Computed values

compound; symmetry; system; functional; surface formation energy [J/m^2]
delafossite CuRhO2; R-3m; (11-20) slab, slab thickness = 7.7 Å; DFT-r2SCAN; 1.55
rock salt caesium chloride; -; (001) slab, slab thickness = 13.8 Å; DFT-PBEsol; 0.10
NbMo intermetallic; Cmmm; (010) slab, slab thickness = 13.8 Å; DFT-PBE; 2.46
MgZn2O3 (magnesium zinc oxide); Imm2; (010) slab, slab thickness = 14.7 Å; rigid-ion Morse (force field); 1.28